Relaxed structures from a DFT study of interstitial H near the interface of amorphous HfO2 on amorphous SiO2

They can include metastable forms and reference structures, such as a clean host or a free molecule. Learned potentials proposed many of the starting structures, and made any amorphous part.

A periodic cell (HHf40O150Si35, net moment 1 μB), relaxed in r2SCAN:
226
Lattice="11 0 0 0 11 0 0 0 24.3671" pbc="T T T"
O 7.048 3.635 0.079
Hf 8.026 7.341 0.132
Si 8.031 2.328 0.167
Hf 3.261 10.704 0.271
O 0.778 8.597 0.467
O 1.179 3.27 0.574
O 7.079 1.186 0.895
Hf 4.32 7.561 0.948
O 9.341 2.773 1.045
Hf 10.588 4.639 1.14
O 6.241 8.014 1.241
O 1.531 0.218 1.318
O 8.707 5.741 1.333
Hf 10.795 10.195 1.252
O 9.047 8.653 1.433
Hf 7.333 10.069 1.521
O 3.951 0.826 1.873
O 3.424 9.246 1.884
O 9.139 0.137 1.996
Hf 2.251 2.114 2.077
O 0.594 5.915 2.317
O 4.242 3.287 2.387
O 3.401 6.674 2.504
Hf 5.691 1.883 2.62
O 7.411 2.924 2.908
O 5.848 10.764 2.882
O 0.287 1.77 2.993
Hf 7.844 4.905 3.034
O 0.23 9.063 2.986
Hf 9.306 1.91 3.106
O 9.796 4.144 3.196
Hf 1.639 7.573 3.317
O 1.92 3.72 3.37
O 7.633 9.212 3.361
O 5.892 5.429 3.464
Hf 9.382 8.267 3.522
Hf 3.669 10.458 3.527
Hf 3.857 4.915 3.572
O 2.562 1.06 3.936
O 8.246 6.633 4.078
Hf 0.431 4.95 4.345
O 8.236 0.591 4.369
O 2.744 8.795 4.509
O 5.442 1.672 4.587
O 10.885 7.09 4.565
O 2.226 6.024 4.673
Hf 6.676 10.201 4.838
Hf 1.1 2.118 4.979
O 9.919 2.313 5.218
O 4.681 10.244 5.211
O 4.008 3.95 5.343
O 7.556 4.414 5.286
Hf 6.556 6.307 5.381
O 6.171 8.273 5.37
O 9.316 8.988 5.449
O 0.309 0.224 5.644
O 4.552 6.369 5.648
O 1.412 3.927 5.906
Hf 9.245 0.385 6.104
O 10.157 5.244 6.097
Hf 4.175 8.421 6.152
Hf 4.512 2.208 6.265
Hf 9.902 7.263 6.424
Hf 8.93 3.66 6.472
O 2.522 1.68 6.604
Hf 2.837 5.237 6.608
O 7.345 10.65 6.712
O 7.922 6.666 6.962
Hf 0.936 10.114 7.134
O 8.406 1.842 7.204
O 0.562 8.085 7.227
O 2.886 9.82 7.234
O 4.95 0.612 7.504
O 5.993 2.894 7.567
O 3.208 7.097 7.552
O 9.925 10.361 7.778
O 5.127 8.799 7.916
O 3.468 3.763 7.987
O 1.276 5.554 8.033
O 0.053 2.986 8.066
Hf 6.826 0.955 8.226
Hf 1.892 2.278 8.432
O 8.783 4.265 8.428
O 5.636 5.765 8.373
O 1.092 0.389 8.687
Hf 7.694 6.033 8.907
Hf 1.728 7.398 8.944
Hf 4 10.456 8.897
O 9.712 6.606 9.034
Hf 10.783 4.654 9.119
Hf 5.19 3.907 9.187
Hf 4.833 7.461 9.351
O 3.429 1.412 9.528
O 3.156 8.728 9.639
O 6.067 10.484 9.601
O 8.478 1.049 9.672
O 0.425 8.902 9.728
Hf 10.22 10.749 9.731
O 6.896 7.628 9.814
O 6.021 2.182 10.083
O 3.342 6.216 10.104
O 6.947 4.568 10.187
O 1.412 3.586 10.284
Hf 8.042 2.867 10.55
O 0.809 6.157 10.492
O 9.047 9.299 10.656
O 9.858 3.753 10.847
Hf 10.293 7.615 10.842
O 4.032 3.817 10.976
Hf 7.047 9.398 10.954
O 10.929 0.958 11.093
O 5.084 8.426 11.33
Hf 4.227 1.786 11.419
Hf 2.436 5.03 11.379
O 3.888 10.734 11.382
O 8.826 6.602 11.821
Hf 0.254 2.671 11.863
Si 4.184 9.422 12.244
O 7.255 10.861 12.242
O 2.404 2.056 12.371
O 7.967 2.385 12.427
O 0.317 7.776 12.524
O 5.483 1.703 12.932
O 1.028 4.429 12.993
H 3.135 7.12 13.015
O 7.172 8.199 12.973
O 2.904 8.692 13.001
Si 7.022 1.221 13.069
O 3.419 6.165 13.162
Si 8.287 7.017 13.258
O 5.145 9.778 13.532
Si 1.83 1.48 13.809
O 0.316 1.999 13.767
O 1.881 10.886 13.778
O 7.619 5.819 14.108
Si 10.979 7.595 14.076
O 9.373 7.741 14.229
Si 6.179 8.736 14.191
O 9.636 4.207 14.267
Si 2.173 9.424 14.311
Si 0.23 4.609 14.444
O 7.444 0.978 14.617
O 4.977 4.651 14.636
Si 4.344 6.135 14.556
O 5.376 7.383 14.583
O 0.416 6.19 14.716
O 0.834 8.727 14.845
O 2.789 2.038 14.955
Si 8.362 4.782 15.117
O 7.139 9.431 15.286
O 3.216 9.424 15.524
O 7.186 3.815 15.715
Si 7.771 10.89 15.742
O 0.714 3.918 15.822
O 3.46 6.341 15.897
Si 5.581 3.899 15.974
O 9.349 10.949 16.145
O 4.952 2.433 16.267
Si 3.405 1.978 16.443
O 9.053 5.521 16.372
O 0.397 1.462 16.849
Si 3.418 9.96 17.026
O 7.075 0.259 17.146
O 3.127 0.538 17.099
Si 0.933 2.991 17.123
O 5.074 4.794 17.249
Si 4.189 6.161 17.35
Si 10.084 0.673 17.409
O 2.54 2.994 17.362
O 4.96 9.848 17.358
O 5.273 7.319 17.629
Si 8.94 5.738 17.961
O 2.556 9.047 18.027
O 9.214 1.823 18.18
Si 6.229 10.353 18.159
O 7.631 6.557 18.283
O 0.198 3.495 18.481
O 3.069 6.4 18.489
O 10.226 6.558 18.469
O 10.411 10.569 18.551
O 8.738 4.333 18.717
Si 6.447 7.491 18.727
O 6.981 9.012 18.665
Si 9.714 3.106 19.043
Si 2.638 7.855 19.126
O 5.908 0.245 19.452
O 1.192 7.688 19.746
Si 10.661 7.248 19.863
Si 9.885 10.209 20.052
O 5.942 7.045 20.196
O 9.819 8.6 20.18
O 3.685 8.332 20.276
O 8.412 10.809 20.322
Si 6.983 0.495 20.631
O 9.649 2.853 20.65
O 7.166 2.082 20.776
O 10.445 6.168 21.056
O 10.91 10.875 21.121
Si 4.743 7.498 21.192
Si 8.333 2.829 21.609
O 3.925 6.233 21.768
O 7.79 4.296 22.002
O 6.351 10.901 21.976
O 5.427 8.444 22.324
O 1.036 7.476 22.524
Si 0.417 0.279 22.598
O 0.964 1.824 22.606
Si 10.655 6.56 22.627
O 5.192 4.169 22.703
O 2.585 4.059 22.792
Si 3.866 5.082 22.929
O 1.727 10.235 22.928
O 8.545 2.012 23.01
Si 6.125 9.729 23.034
O 9.412 7.432 23.128
Si 6.683 4.589 23.165
Si 1.929 2.768 23.535
Si 1.613 8.612 23.48
O 6.753 6.126 23.57
O 10.807 5.323 23.661
O 7.497 9.356 23.823
O 10.402 10.926 23.771
O 3.189 8.549 23.851
O 3.037 1.756 24.157
O 5.203 10.304 24.237
O 3.923 5.856 24.339

A periodic cell (HHf40O150Si35, charge -1), relaxed in r2SCAN:
226
Lattice="11 0 0 0 11 0 0 0 24.3671" pbc="T T T"
O 7.049 3.711 0.058
Si 7.983 2.379 0.168
Hf 8.043 7.361 0.154
Hf 3.341 10.787 0.194
O 1.21 3.253 0.559
O 0.828 8.748 0.596
O 7.003 1.28 0.907
Hf 4.334 7.615 0.889
O 9.311 2.806 1.039
Hf 10.588 4.621 1.145
O 1.667 0.281 1.232
O 6.251 8.022 1.191
O 9.042 8.723 1.389
Hf 10.831 10.449 1.407
O 8.723 5.841 1.485
Hf 7.269 10.116 1.462
O 3.99 0.931 1.846
O 3.502 9.316 1.833
O 8.994 0.171 1.95
Hf 2.219 2.105 2.082
O 0.668 5.863 2.265
O 4.154 3.408 2.524
O 3.453 6.735 2.465
Hf 5.654 1.99 2.699
O 0.154 1.347 2.833
O 5.846 10.832 2.912
O 7.388 3.035 2.957
O 0.196 9.163 3.002
Hf 9.252 1.902 3.098
O 9.828 4.134 3.205
Hf 7.911 4.994 3.242
Hf 1.619 7.646 3.195
O 7.548 9.166 3.279
O 1.489 3.438 3.418
Hf 9.334 8.298 3.403
Hf 3.737 10.475 3.479
O 5.993 5.518 3.638
Hf 4.027 5.122 3.682
O 2.541 1.017 3.913
O 8.218 0.615 4.342
Hf 0.407 4.993 4.33
O 8.373 6.691 4.327
O 10.935 7.12 4.385
O 2.76 8.79 4.399
O 5.38 1.734 4.628
O 2.201 6.002 4.577
Hf 6.678 10.116 4.837
Hf 1.164 1.987 5.046
O 10.064 2.348 5.132
O 4.69 10.203 5.195
O 3.881 3.904 5.312
O 9.297 9.123 5.295
O 7.692 4.457 5.439
O 6.151 8.176 5.373
O 4.482 6.303 5.57
O 0.347 0.172 5.748
O 1.302 3.901 5.824
Hf 6.557 6.253 5.753
O 10.213 5.336 6.024
Hf 9.259 0.313 6.055
Hf 4.098 8.394 6.104
Hf 9.871 7.344 6.223
Hf 4.504 2.244 6.365
O 2.465 1.66 6.645
Hf 9.142 3.642 6.569
Hf 2.79 5.171 6.599
O 7.332 10.68 6.649
O 8.459 1.85 7.092
O 8.082 6.896 7.063
O 0.492 8.087 7.13
O 2.814 9.697 7.319
Hf 0.891 10.124 7.344
O 4.93 0.64 7.514
O 3.211 7.026 7.486
O 5.965 2.986 7.603
O 5.179 8.761 7.761
O 9.806 10.346 7.791
O 0.083 3.071 8.011
O 3.463 3.704 7.964
O 1.283 5.537 8.002
O 5.912 5.78 7.99
Hf 6.829 1.067 8.141
Hf 1.913 2.216 8.548
O 8.852 4.293 8.466
O 0.855 0.521 8.786
Hf 1.686 7.448 8.801
Hf 7.804 6.068 8.937
Hf 4.301 10.223 8.989
Hf 10.871 4.66 9.206
O 9.836 6.542 9.196
Hf 5.137 4.05 9.283
Hf 4.916 7.431 9.265
O 6.386 10.625 9.45
O 3.345 1.198 9.609
O 8.519 1.274 9.614
O 3.179 8.509 9.635
O 0.426 8.977 9.588
Hf 10.026 10.855 9.769
O 3.888 5.768 9.984
O 6.895 7.506 9.958
O 5.966 2.256 10.098
O 6.906 4.657 10.186
O 1.448 3.532 10.268
O 1.104 6.267 10.469
Hf 7.986 2.942 10.617
O 8.973 9.288 10.594
Hf 10.344 7.728 10.843
O 9.89 3.719 10.895
Hf 6.852 9.349 10.876
O 3.975 3.627 11.107
O 10.782 0.886 11.287
O 4.346 10.487 11.305
Hf 4.232 1.661 11.424
Hf 2.62 5.107 11.46
O 4.767 7.978 11.689
Hf 0.334 2.644 11.811
O 8.936 6.58 11.792
H 4.532 7.155 12.198
O 7.245 10.794 12.211
O 2.384 1.686 12.442
O 7.867 2.361 12.448
Si 4.14 9.342 12.411
O 0.327 7.819 12.538
O 1.165 4.384 12.874
O 5.439 1.568 12.981
O 3.616 6.041 13.034
O 7.198 8.102 12.972
O 2.69 9.101 13.028
Si 6.994 1.122 13.064
Si 8.344 6.941 13.225
O 5.169 9.643 13.642
Si 1.768 1.456 13.949
O 0.415 2.364 13.889
O 7.679 5.705 14.035
Si 0.02 7.427 14.069
O 9.412 7.621 14.239
Si 6.254 8.608 14.233
O 1.28 10.951 14.192
O 9.65 4.063 14.287
Si 0.295 4.327 14.37
Si 1.956 9.517 14.424
Si 4.362 6.038 14.477
O 7.483 0.881 14.6
O 0.413 5.966 14.557
O 5.453 7.256 14.626
O 5.017 4.561 14.665
O 2.848 1.916 15.034
O 0.853 8.492 14.958
Si 8.413 4.72 15.104
O 7.23 9.332 15.305
O 3.111 9.624 15.53
Si 7.831 10.813 15.732
O 7.233 3.791 15.769
O 3.466 6.281 15.825
O 0.756 3.924 15.892
Si 5.625 3.869 16.011
O 9.406 10.928 16.157
O 5.004 2.405 16.345
O 9.091 5.509 16.348
Si 3.457 1.966 16.533
O 0.443 1.457 16.898
O 7.128 0.193 17.133
Si 3.417 10.003 17.051
Si 0.975 2.993 17.176
O 3.196 0.576 17.298
O 5.084 4.785 17.262
Si 4.174 6.139 17.288
O 4.978 9.815 17.273
Si 10.115 0.67 17.424
O 2.583 3.013 17.409
O 5.247 7.3 17.619
Si 8.956 5.734 17.931
O 2.558 9.049 18.014
Si 6.229 10.313 18.116
O 9.229 1.825 18.172
O 7.625 6.534 18.232
O 3.039 6.392 18.422
O 0.23 3.474 18.541
O 10.219 6.569 18.486
O 10.429 10.584 18.592
O 8.768 4.338 18.711
Si 6.435 7.451 18.699
O 6.955 8.977 18.666
Si 9.725 3.102 19.049
Si 2.646 7.841 19.087
O 5.891 0.229 19.395
O 1.215 7.686 19.756
Si 10.679 7.254 19.872
Si 9.872 10.215 20.077
O 5.959 7.008 20.184
O 3.72 8.326 20.213
O 9.839 8.605 20.202
O 8.38 10.789 20.303
Si 6.951 0.483 20.586
O 9.62 2.835 20.654
O 7.135 2.068 20.752
O 10.497 6.186 21.084
Si 4.752 7.495 21.153
O 10.836 10.897 21.188
Si 8.292 2.822 21.594
O 3.898 6.251 21.722
O 6.303 10.889 21.928
O 7.758 4.301 21.955
O 5.414 8.44 22.305
Si 0.393 0.329 22.64
O 0.952 1.87 22.587
O 1.021 7.52 22.643
O 5.181 4.214 22.684
Si 10.658 6.585 22.656
O 2.562 4.111 22.768
Si 3.851 5.121 22.897
O 1.703 10.286 22.934
O 8.486 2.028 23.011
Si 6.152 9.714 22.995
Si 6.677 4.634 23.131
O 9.406 7.448 23.127
Si 1.956 2.787 23.495
O 6.781 6.167 23.533
Si 1.586 8.697 23.564
O 10.765 5.33 23.683
O 3.19 8.633 23.826
O 7.529 9.357 23.764
O 10.428 0.035 23.868
O 3.119 1.784 24.009
O 3.911 5.912 24.294
O 5.295 10.296 24.256

A periodic cell (HHf40O150Si35, charge +1), relaxed in r2SCAN:
226
Lattice="11 0 0 0 11 0 0 0 24.3671" pbc="T T T"
O 7.033 3.709 0.075
Hf 8.044 7.368 0.148
Si 7.987 2.389 0.186
Hf 3.319 10.772 0.215
O 1.212 3.28 0.56
O 0.812 8.736 0.569
O 7.016 1.272 0.922
Hf 4.34 7.612 0.898
O 9.306 2.815 1.077
Hf 10.609 4.62 1.149
O 6.254 8.024 1.224
O 1.642 0.277 1.27
O 9.046 8.728 1.398
Hf 10.822 10.403 1.374
O 8.726 5.841 1.481
Hf 7.263 10.095 1.473
O 3.99 0.9 1.86
O 3.439 9.285 1.87
O 9.013 0.157 1.974
Hf 2.239 2.116 2.057
O 0.658 5.881 2.284
O 4.166 3.384 2.508
O 3.449 6.714 2.47
Hf 5.657 1.961 2.681
O 0.17 1.421 2.91
O 5.834 10.799 2.919
O 7.377 3.022 2.965
O 0.203 9.14 3.001
Hf 9.241 1.891 3.095
O 9.82 4.135 3.226
Hf 7.905 4.976 3.184
Hf 1.633 7.64 3.206
O 7.546 9.144 3.296
O 1.533 3.481 3.401
Hf 9.338 8.284 3.402
Hf 3.723 10.465 3.489
O 5.98 5.507 3.612
Hf 4.007 5.09 3.658
O 2.553 1.024 3.912
Hf 0.392 4.996 4.329
O 8.343 6.665 4.322
O 8.174 0.6 4.355
O 10.919 7.105 4.405
O 2.748 8.767 4.465
O 5.369 1.693 4.62
O 2.198 5.988 4.591
Hf 6.67 10.109 4.833
Hf 1.119 1.983 4.97
O 9.995 2.324 5.162
O 4.68 10.183 5.212
O 3.885 3.886 5.313
O 9.28 9.092 5.306
O 7.637 4.418 5.429
O 6.151 8.18 5.429
O 0.285 0.162 5.649
O 4.489 6.289 5.562
Hf 6.553 6.228 5.659
O 1.277 3.875 5.821
O 10.18 5.295 6.032
Hf 9.204 0.337 6.06
Hf 4.13 8.365 6.108
Hf 9.83 7.303 6.212
Hf 4.456 2.198 6.316
Hf 9.075 3.614 6.547
O 2.43 1.629 6.596
Hf 2.763 5.152 6.573
O 7.302 10.642 6.688
O 8.045 6.785 7.051
O 0.47 8.033 7.127
O 8.388 1.824 7.152
Hf 0.836 10.076 7.184
O 2.781 9.694 7.337
O 4.883 0.558 7.519
O 3.179 7.013 7.456
O 5.926 2.88 7.578
O 9.82 10.293 7.741
O 3.426 3.679 7.932
O 5.091 8.739 7.881
O 0.014 3.03 8.008
O 1.261 5.508 8.027
O 5.822 5.754 8.076
Hf 6.773 0.969 8.199
Hf 1.837 2.233 8.471
O 8.802 4.231 8.471
O 0.905 0.438 8.661
Hf 1.686 7.413 8.776
Hf 7.787 6.012 8.928
Hf 4.015 10.333 8.918
Hf 5.121 3.993 9.217
Hf 10.822 4.62 9.211
O 9.778 6.484 9.262
Hf 4.904 7.356 9.308
O 3.324 1.256 9.502
O 8.429 1.075 9.642
O 0.431 8.928 9.597
O 6.094 10.437 9.562
O 3.199 8.485 9.672
Hf 10.115 10.775 9.706
O 6.937 7.575 9.809
O 3.785 5.782 9.915
O 5.967 2.183 10.039
O 6.883 4.604 10.185
O 1.399 3.545 10.264
Hf 7.986 2.882 10.548
O 1.075 6.274 10.492
O 9.066 9.254 10.651
O 9.843 3.685 10.878
Hf 10.425 7.663 10.879
Hf 7.056 9.356 10.924
O 4.002 3.633 10.999
O 10.85 0.891 11.113
O 5.147 8.309 11.311
O 3.915 10.57 11.278
Hf 4.205 1.658 11.37
Hf 2.578 5.043 11.391
Hf 0.281 2.602 11.866
O 9.009 6.589 11.933
Si 4.169 9.272 12.191
O 7.259 10.82 12.211
O 2.377 1.891 12.321
O 7.858 2.381 12.412
O 0.337 7.935 12.583
O 5.414 1.563 12.92
Si 6.975 1.169 13.046
O 1.021 4.354 12.953
O 3.464 5.924 12.985
O 7.3 8.204 13.002
O 2.917 8.668 13.02
Si 8.461 7.077 13.327
O 5.153 9.664 13.477
Si 1.858 1.444 13.824
O 0.325 1.914 13.76
O 2.023 10.875 14.002
Si 0.096 7.629 14.136
Si 6.233 8.725 14.145
O 9.619 4.256 14.227
O 7.658 5.927 14.22
Si 0.246 4.592 14.397
Si 4.223 5.968 14.367
H 6.409 6.513 14.42
O 5.556 7.152 14.435
O 9.485 7.771 14.36
Si 2.324 9.364 14.38
O 7.425 0.925 14.585
O 5.035 4.592 14.606
O 0.492 6.164 14.649
O 2.798 2.206 14.878
O 0.984 8.684 14.958
Si 8.406 4.771 15.177
O 7.072 9.393 15.33
O 3.416 9.292 15.573
O 7.199 3.837 15.742
O 3.469 6.36 15.735
O 0.665 3.889 15.789
Si 7.668 10.89 15.777
Si 5.582 3.9 15.989
O 4.934 2.453 16.295
O 9.211 10.93 16.27
Si 3.37 2.017 16.375
O 9.137 5.461 16.423
O 3.066 0.527 16.881
O 0.303 1.458 16.858
Si 3.352 9.961 17.047
O 6.819 0.311 17.072
Si 0.875 2.979 17.106
O 5.044 4.854 17.2
Si 4.199 6.251 17.206
O 2.482 2.961 17.349
O 5.328 7.387 17.412
Si 10.012 0.68 17.477
O 4.757 9.871 17.755
Si 8.935 5.745 18.001
O 2.345 9.115 17.979
O 9.146 1.837 18.246
O 7.615 6.591 18.182
Si 6.16 10.414 18.225
O 3.09 6.53 18.339
O 0.143 3.519 18.452
O 10.2 6.576 18.526
Si 6.442 7.563 18.588
O 7.015 9.076 18.556
O 10.38 10.599 18.624
O 8.694 4.364 18.787
Si 9.684 3.132 19.076
Si 2.586 7.922 19.059
O 5.964 0.308 19.528
O 1.21 7.628 19.776
Si 10.668 7.25 19.913
O 5.885 7.135 20.045
Si 9.885 10.22 20.128
O 3.645 8.412 20.194
O 9.853 8.611 20.248
O 8.409 10.792 20.435
Si 7.016 0.552 20.712
O 9.688 2.895 20.688
O 7.214 2.139 20.808
O 10.475 6.172 21.109
Si 4.719 7.579 21.087
O 10.901 10.904 21.188
Si 8.371 2.889 21.646
O 3.934 6.302 21.691
O 7.829 4.361 22.019
O 6.336 0.01 22.061
O 5.42 8.522 22.222
Si 0.427 0.346 22.643
O 0.99 1.884 22.593
O 5.208 4.246 22.649
O 1.034 7.516 22.627
Si 10.666 6.585 22.67
O 2.597 4.128 22.765
Si 3.879 5.159 22.861
O 8.55 2.068 23.048
Si 6.143 9.744 23.012
O 1.73 10.296 22.956
Si 6.689 4.653 23.148
O 9.425 7.458 23.15
Si 1.977 2.818 23.501
Si 1.597 8.69 23.55
O 6.763 6.186 23.564
O 10.781 5.335 23.701
O 3.196 8.627 23.839
O 7.514 9.35 23.78
O 10.444 0.047 23.86
O 3.105 1.808 24.091
O 3.93 5.934 24.271
O 5.273 10.257 24.302

A periodic cell (HHf40O150Si35, charge +1), relaxed in r2SCAN:
226
Lattice="11 0 0 0 11 0 0 0 24.3671" pbc="T T T"
O 7.043 3.718 0.071
Si 7.998 2.397 0.19
Hf 8.068 7.361 0.159
Hf 3.325 10.78 0.215
O 0.805 8.749 0.533
O 1.242 3.281 0.562
O 7.026 1.275 0.919
Hf 4.359 7.63 0.907
O 9.318 2.821 1.079
Hf 10.63 4.625 1.148
O 6.278 8.006 1.248
O 1.653 0.286 1.252
O 9.064 8.734 1.397
Hf 10.832 10.406 1.36
O 8.752 5.838 1.488
Hf 7.278 10.088 1.482
O 4.005 0.897 1.86
O 3.419 9.277 1.886
O 9.027 0.161 1.97
Hf 2.253 2.116 2.066
O 0.685 5.88 2.28
O 4.188 3.384 2.516
O 3.482 6.713 2.475
Hf 5.675 1.961 2.687
O 0.191 1.428 2.903
O 5.851 10.794 2.922
O 7.396 3.022 2.97
O 0.232 9.141 2.982
Hf 9.262 1.892 3.098
O 9.847 4.133 3.229
Hf 7.931 4.976 3.204
Hf 1.669 7.647 3.206
O 7.573 9.145 3.301
O 1.559 3.479 3.411
Hf 9.369 8.288 3.401
Hf 3.742 10.463 3.497
O 6.008 5.506 3.635
Hf 4.035 5.09 3.672
O 2.567 1.016 3.913
Hf 0.419 5.003 4.327
O 8.378 6.671 4.33
O 8.196 0.601 4.359
O 10.953 7.114 4.399
O 2.763 8.768 4.479
O 5.382 1.69 4.624
O 2.226 5.989 4.592
Hf 6.694 10.104 4.841
Hf 1.142 1.986 4.978
O 10.023 2.318 5.163
O 4.704 10.171 5.213
O 3.903 3.887 5.324
O 9.314 9.1 5.299
O 7.675 4.422 5.436
O 6.18 8.172 5.434
O 0.312 0.16 5.649
O 4.514 6.284 5.58
Hf 6.579 6.225 5.684
O 1.294 3.881 5.829
O 10.21 5.303 6.025
Hf 9.23 0.337 6.063
Hf 4.149 8.354 6.113
Hf 9.857 7.307 6.203
Hf 4.481 2.201 6.328
O 2.454 1.634 6.598
Hf 9.117 3.612 6.556
Hf 2.775 5.151 6.59
O 7.333 10.635 6.692
O 8.087 6.792 7.068
O 0.483 8.025 7.146
O 8.414 1.823 7.16
Hf 0.862 10.069 7.179
O 2.805 9.688 7.334
O 4.92 0.55 7.51
O 3.18 7.013 7.458
O 5.948 2.878 7.588
O 9.845 10.284 7.742
O 3.446 3.685 7.939
O 5.117 8.726 7.876
O 0.028 3.032 8.008
O 1.274 5.505 8.073
O 5.853 5.754 8.074
Hf 6.802 0.958 8.209
Hf 1.85 2.231 8.473
O 8.838 4.246 8.46
O 0.93 0.431 8.655
Hf 1.704 7.415 8.806
Hf 7.825 6.009 8.941
Hf 4.047 10.327 8.907
Hf 5.149 3.995 9.221
Hf 10.83 4.607 9.24
Hf 4.943 7.35 9.313
O 9.79 6.463 9.369
O 3.354 1.263 9.469
O 0.461 8.921 9.623
O 6.114 10.422 9.57
O 8.446 1.055 9.66
O 3.237 8.474 9.677
Hf 10.147 10.743 9.71
O 6.966 7.563 9.827
O 3.833 5.777 9.935
O 5.985 2.172 10.043
O 6.918 4.588 10.188
O 1.405 3.532 10.282
Hf 7.987 2.846 10.595
O 1.127 6.305 10.558
O 9.107 9.227 10.68
O 9.845 3.647 10.888
O 4.018 3.618 10.994
Hf 10.481 7.658 10.975
Hf 7.11 9.356 10.957
O 10.878 0.876 11.1
O 3.9 10.561 11.21
Hf 4.22 1.651 11.339
O 5.187 8.305 11.324
Hf 2.607 5.034 11.413
Hf 0.288 2.581 11.879
O 9.224 6.555 12.13
Si 4.202 9.295 12.142
O 7.304 10.823 12.22
O 2.39 1.835 12.302
O 7.849 2.365 12.461
O 0.376 8.134 12.669
O 7.281 8.06 12.849
O 5.402 1.546 12.9
H 6.43 7.59 12.852
O 1.015 4.316 12.973
O 3.444 5.862 13.019
O 2.961 8.624 12.965
Si 6.955 1.143 13.068
Si 8.479 7.071 13.443
O 5.108 9.797 13.429
O 0.341 1.806 13.747
Si 1.883 1.403 13.803
O 2.132 10.836 14.066
Si 0.074 7.697 14.182
O 9.627 4.14 14.269
O 7.735 5.922 14.3
Si 2.374 9.303 14.302
Si 0.219 4.584 14.397
Si 4.252 6.001 14.386
O 5.243 7.349 14.386
O 9.47 7.944 14.411
O 7.312 0.894 14.632
O 5.076 4.628 14.625
O 0.372 6.18 14.6
O 2.797 2.212 14.843
Si 5.332 8.921 14.752
O 1.151 8.596 15.047
Si 8.415 4.738 15.187
O 3.724 9.243 15.488
O 6.63 9.476 15.526
O 7.213 3.788 15.769
O 0.714 3.897 15.778
O 3.417 6.265 15.77
Si 7.481 10.899 15.86
Si 5.601 3.905 15.988
Si 3.354 1.996 16.335
O 4.902 2.464 16.291
O 9.044 10.867 16.323
O 9.186 5.362 16.459
O 3.063 0.441 16.717
O 0.18 1.439 16.802
Si 0.817 2.936 17.071
Si 3.408 9.932 17.056
O 6.738 0.417 17.197
O 5.077 4.837 17.234
Si 4.17 6.186 17.217
O 2.419 2.825 17.36
O 5.229 7.418 17.399
Si 9.901 0.669 17.469
O 2.384 8.972 17.809
O 4.728 9.922 17.878
Si 8.889 5.735 17.993
O 7.541 6.571 18.06
O 9.07 1.844 18.25
Si 6.156 10.444 18.329
O 0.091 3.497 18.413
O 3.073 6.429 18.378
O 10.106 6.621 18.541
Si 6.407 7.562 18.533
O 7 9.075 18.53
O 10.323 10.613 18.626
O 8.657 4.387 18.844
Si 2.574 7.853 19.012
Si 9.641 3.135 19.069
O 5.931 0.256 19.672
O 1.165 7.672 19.693
Si 10.634 7.273 19.911
O 5.874 7.141 20.002
O 3.617 8.394 20.137
Si 9.872 10.243 20.148
O 9.842 8.636 20.287
O 8.397 10.803 20.487
O 9.689 2.887 20.68
Si 7.019 0.573 20.806
O 7.21 2.161 20.831
O 10.495 6.184 21.103
Si 4.714 7.598 21.05
O 10.913 10.937 21.174
Si 8.386 2.907 21.653
O 3.946 6.328 21.686
O 7.855 4.382 22.025
O 6.366 0.074 22.181
O 5.419 8.581 22.152
Si 0.445 0.367 22.634
O 1.012 1.902 22.589
O 5.227 4.271 22.637
O 1.058 7.525 22.601
Si 10.694 6.589 22.668
O 2.621 4.144 22.769
Si 3.898 5.182 22.858
O 1.745 10.31 22.936
Si 6.147 9.74 23.034
O 8.568 2.083 23.052
Si 6.706 4.67 23.148
O 9.45 7.452 23.159
Si 2.005 2.827 23.5
Si 1.61 8.703 23.529
O 6.776 6.204 23.558
O 10.817 5.339 23.697
O 10.458 0.065 23.847
O 3.206 8.64 23.836
O 7.52 9.323 23.781
O 3.135 1.807 24.072
O 3.953 5.96 24.265
O 5.278 10.196 24.345
